We ran PBE+D3 on the (010) facet of monoclinic Cd₄S₃Se [Cm, No. 8] (6.4 Å slab) and found that its computed minimum vertical band gap is 2.111 eV.
We ran rev-vdW-DF2 on a freestanding sheet of rhombohedral Bi₂MnS₂Te₂ [R3m, No. 160] (thickness of 2 layers) and found that its magnetization M is 0.71 μB per atom.
We ran PBEsol on orthorhombic MnMo [Cmmm, No. 65] and found that its a-axis length is 3.070 angstrom, its unit-cell parameter b is 4.227 angstrom, its c is 4.077 angstrom, its ρ is 9.469 g cm⁻³, its mean NN distance is 2.552 angstrom and its minimum atomic pair distance r_min is 2.552 angstrom.
When a (001) thin film of FeS₂ (~8 Å thick, outermost S replaced by Se) is calculated with HSEsol, the computed minimum vertical band gap is 2.003 eV.
We ran r2SCAN on monoclinic Ge₄SOSeTe [Pm, No. 6] and found that its harmonic average of the effective mass of holes over crystal directions is 0.426 mₑ.
When the (010) facet of monoclinic SnSiO₄ [P2₁/c, No. 14] (6.8 Å slab) is calculated with PBEsol, the computed minimum vertical band gap is 2.020 eV.
We ran r2SCAN on rhombohedral SnGe [R-3m, No. 166] and found that its density of electronic states g(E) within roughly 0.2 eV on either side of the Fermi level is 0.158 states/eV per atom.
We ran PBE on the (110) facet of B3 BeTe (9.9 Å slab) and found that its computed VBM–CBM gap is 1.53 eV. Measurements on bulk BeTe (zinc blende, F-43m) find a band gap of 2.8 eV (300 K, indirect, optical reflection).
When a Pb substitutional on Al (site 2 of 3) in orthorhombic Al₃Mg₅ [Amm2, No. 38] (1/24 substitution) is calculated with PBE+D3(BJ), the density of electronic states g(E) within roughly 0.4 eV on either side of the Fermi level is 0.413 states/eV per atom.
When the (110) facet of tetragonal CaSr [P4/mmm, No. 123] (8.6 Å slab) is calculated with r2SCAN+D4 (remark: doubtful: it includes the strain energy of another functional's geometry), the surface energy σ is 0.44 J/m².
When trigonal GaInPSb [P3m1, No. 156] (+2% biaxial strain in the (0001) plane, indexed on the ordered cell) is calculated with r2SCAN+rVV10+SOC, the density of electronic states g(E) within roughly 0.4 eV on either side of the Fermi level is 0.127 states/eV per atom.
We ran PBE on the (010) facet of orthorhombic ZnCd₂SeTe₂ [Imm2, No. 44] (8.7 Å slab) and found that its ionization potential (IP) is 5.12 eV.